formula; case; method; remark; d_min(Hf_molecule–S_inhibitor) [Å]; minimum N(molecule)–Ta(surface) distance [Å]; z(Hf, precursor) − z(top heavy atom, undisturbed layer) [Å]; Bader charge of the adsorbate [e]
amorphous Ta2O5 with 4.7 OH per 100 Å² of surface; "tetrakis(dimethylamido)hafnium adsorbed on a full inhibitor layer of butanethiol (bound by BuSH + OH* → C4H9S* + H2O; 3.1 per nm²), less one molecule per cell,, A = 1.27 nm² per cell"; r2SCAN+rVV10; "one patch of a glass that a learned potential made; the slab has a lower form"; 2.74; 2.21; -1.6; 0.12